DFT results

According to PBE, a slab cut parallel to the (010) plane of CaZrSi$_{2}$ (about 8 Å thick, orientation given in the ordered crystal's axes, with magnesium in place of the outermost calcium) has a DOS at the Fermi level of 0.831 states/eV per atom.
In the lab, MnO2 (β, P42/mnm) shows an electron affinity of 5.29 eV (pyrolytic, high vacuum after heat treatment). At the HSEsol level, the (100) surface of ramsdellite MnO2 [Pnma] (18.1 Å film) (remark: not the ground state; doubtful: the step to a band edge, which was taken from another method's bands, may not hold here) shows an E$_{vac}$ − E$_{CBM}$ of 6.94 eV.
At the MACE-MPA-0 (machine-learned potential) level, the (001) surface plane of C11b tungsten silicide (7.8 Å thick) shows a surface energy per unit area of 2.30 J/m^2.
According to PET-OMAD-S (machine-learned potential), In$_{2}$GaBAl$_{4}$N$_{8}$ [Cm, no. 8] has a bulk elastic modulus of 183 GPa.
According to PBEsol, the (100) surface plane of Ti$_{2}$PtPdSi$_{2}$ [Pmn2$_{1}$, no. 31] (7.6 Å thick) (remark: doubtful: it includes the strain energy of another functional's geometry) has a surface energy per unit area of 2.61 J/m^2.
At the WC level, a slab cut parallel to the (110) plane of BeAlB (thickness t ≈ 9 Å) shows a calculated energy band gap of 0.00 eV.
According to MS2, a neutral missing Mo atom (V$_{Mo}$) in TaWMoN$_{3}$ [R3, no. 146] (supercell size: 24 atoms) has a mean density of states in a window of roughly ±0.4 eV centred on E$_{F}$ of 0.263 states/eV per atom.
According to PBEsol, the (100) surface plane of ordered GaP$_{0.4}$As$_{0.6}$ [Imm2, no. 44] (7.9 Å thick) has an ionization potential of 5.11 eV.
At the LDA level, the (010) surface of FeCo2Pt [C2/m] (6.4 Å film) shows an average distance from each atom to its closest neighbor of 2.392 Å, a slab thickness between the outermost nuclei of 5.155 Å and a separation of the closest pair of atoms of 2.318 Å.
According to HSE06, the (110) surface plane of ordered CsGaBr$_{1.5}$Cl$_{1.5}$ [Fmm2, no. 42] (7.5 Å thick) has an ionization potential of 6.20 eV.
According to LDA, the (11$\bar{2}$0) surface plane of lithium gallium sulfide (LiGaS$_{2}$) [P3m1, no. 156] (3.8 Å thick) has an E$_{vac}$ − E$_{CBM}$ of 3.45 eV.
At the PBEsol level, the (110) surface plane of V$_{2}$CN [P4/mmm, no. 123] (4.1 Å thick) shows a mean density of states in a window of roughly ±0.2 eV centred on E$_{F}$ of 1.016 states/eV per atom.